First-principles data

r²SCAN+rVV10 run on clean GaN(11-20), reaction B(C2H5)3(g) → B(C2H5)2* + C2H5* (dissociative adsorption; B(C2H5)2 goes to the N atom and C2H5 to the Ga atom) at two bonded surface atoms (bare Ga and bare N), 1.14 nm² cell finished: equilibrium length of the product's newly created B-N bond = 1.45 Å, equilibrium length of the product's newly created C-Ga bond = 1.98 Å